amorphous SiO2 with 4.1 OH per nm², HfCl4 adsorbed on a full inhibitor layer of tris(dimethylamino)(methyl)silane (bound by SiMe(NMe2)3 + H* → SiC5H15N2* + C2H7N; 1.4 per nm²), 1.45 nm² cell, gas at 10 Pa
functional: transition-state theory on r²SCAN+rVV10
remark: not checked against measurements; one patch of a glass that a learned potential made; the slab has a lower form; with estimated vibrations
log10 of the equilibrium fractional coverage by the intact molecule, ignoring reactions (250 °C): -5.3